Simulation summary

Within DD-PBE0, a doubly H-occupied O vacancy in amorphous indium gallium oxide (In/Ga = 1/1) (remark: a learned potential made the glass; not checked against measurements) is found to have a σ of the lowest single-hop Em over sites (H transfer from metal to metal, charge 0) of 0.52 eV and a standard deviation over sites of the lowest single-jump migration barrier (two metal–H to one metal–H plus OH, charge 0) of 0.09 eV.
an O vacancy holding one H in amorphous Ga-Sn oxide (Ga:Sn = 1:1) was studied in HSE06 (relaxed in HSE06) (remark: a learned potential made the glass; not checked against measurements), where its standard deviation over sites of the lowest single-hop barrier, charge +1, from H on metal to a hydroxyl equals 0.21 eV.
hydrogen interstitial defect in a-In-Sb-O, In/Sb = 5/1 was studied in HSE06 hybrid DFT (remark: a learned potential made the glass; not checked against measurements), where its standard deviation over sites of the lowest single-hop barrier for proton transfer to another O, charge +1 equals 0.20 eV.
Within HISS, an O vacancy holding one H in amorphous In-Mg oxide (In:Mg = 5:1) (remark: a learned potential made the glass; not checked against measurements; in r2SCAN it would probably ionise first at some sites) is found to have a σ of the lowest single-hop Em over sites (H transfer from metal to metal, charge +1) of 0.54 eV.
Within r2SCAN meta-GGA, H at an interstitial site in amorphous In-Si-Zn oxide (In:Si:Zn = 3:1:2 at. ratio) (remark: a learned potential made the glass; not checked against measurements) is found to have a standard deviation over sites of the lowest single-hop barrier for proton transfer to another O, charge +1 of 0.22 eV.